Simulation summary

AuCuIn [F-43m] by PBEsol => lowest ω_opt(Γ) (< 0 if imaginary) 132.7 cm⁻¹